Calculated properties

- RbRa2IrO6 (P21/c): DFT-r2SCAN nearest-neighbour Ir–O distance 1.90 Å, nearest-neighbour Rb–O distance 2.67 Å, nearest-neighbour Ra–O distance 2.72 Å
- NiPd<sub>5</sub>P (P4/mmm, No. 123): DFT-r2SCAN nearest-neighbour Pd–P distance 2.40 Å, nearest-neighbour Ni–Pd distance 2.75 Å
- Hf<sub>2</sub>Cu<sub>5</sub>Zn<sub>5</sub> (Pmmm, No. 47): DFT-r2SCAN nearest-neighbour Cu–Zn distance 2.41 Å, nearest-neighbour spacing d(Zn–Zn) 2.45 Å, nearest-neighbour spacing d(Cu–Cu) 2.48 Å, nearest-neighbour Hf–Cu distance 2.81 Å
- MnPt<sub>5</sub>Cu<sub>2</sub> (I4/mmm, No. 139): DFT-r2SCAN nearest-neighbour Pt–Cu distance 2.63 Å, nearest-neighbour Mn–Pt distance 2.76 Å, nearest-neighbour spacing d(Pt–Pt) 2.76 Å
- Mg3HgO4 (Pmn21): DFT-r2SCAN nearest-neighbour Mg–O distance 1.96 Å, nearest-neighbour Hg–O distance 2.25 Å
- Hf<sub>3</sub>TaMn<sub>3</sub>Fe<sub>5</sub> (P3m1, No. 156): DFT-r2SCAN nearest-neighbour spacing d(Fe–Fe) 2.44 Å, nearest-neighbour Mn–Fe distance 2.46 Å, nearest-neighbour Hf–Mn distance 2.84 Å, nearest-neighbour Ta–Fe distance 2.88 Å, nearest-neighbour Hf–Fe distance 2.91 Å
- HfTi₂AgN (P4/mmm): DFT-r2SCAN nearest-neighbour Ti–N distance 2.07 Å, nearest-neighbour Hf–N distance 2.21 Å, nearest-neighbour Hf–Ag distance 2.93 Å
- Mg<sub>2</sub>Zr<sub>2</sub>Pd<sub>3</sub> (R3m, No. 160): DFT-r2SCAN nearest-neighbour Zr–Pd distance 2.75 Å, nearest-neighbour Mg–Pd distance 2.76 Å